Simulation summary

Within ωB97X-D3(BJ), the abstraction reaction ReCl5 + H → ReCl4 + HCl in the gas phase is found to have a Re–Cl bond distance (reacting bond, first reactant) of 2.29 angstrom, a Mayer bond order in reactant 1 of the Re–Cl bond involved in the reaction of 1.04 and a net charge on the Re atom in reactant 1 by Hirshfeld partitioning of 0.46 e.
Within ωB97X-D3(BJ), the product complex of the gas-phase ligand exchange ReCl5 + AlH3 → ReHCl4 + AlH2Cl (triplet) is found to have a Re-Cl bond length (bond that breaks during the reaction) of 4.14 angstrom, a Re-Cl Mayer bond order (bond broken by the reaction) of 0.00, an Al-H bond length (bond that breaks during the reaction) of 2.77 angstrom, an Al-H Mayer bond order (bond broken by the reaction) of 0.00, a Re–H distance (bond formed in the reaction) of 1.63 angstrom and a Re–H Mayer BO (bond made in the reaction) of 0.89.